| Crystal | Symmetry | Case | Method | Work function [eV] | observed |
|---|---|---|---|---|---|
| Y₃Al₅Si | P6̄2m | (101̄0) facet | GGA-PBEsol | 4.3 | - |
| HfN | P6₃/mmc | (101̄1) facet | r²SCAN | 3.1 | HfN (Fm-3m): work function = 3.7 eV |
| Zr3Ag | Pm-3m | (310) surface | r²SCAN+rVV10 | 3.6 | - |
| Ti5Sn3 | P63/mcm | (0001) surface | r²SCAN | 3.6 | - |
| RhGa₃ | Cmcm | (111) facet | r²SCAN | 4.3 | - |
| ZrNb7 | P4/mmm | (110) surface | r²SCAN | 4.5 | - |
| NbW₃ | R3̄m | (011̄2) facet | r²SCAN | 3.8 | - |
| CdAl3Sb4 | I-42m | (101) surface | r²SCAN | 4.6 | - |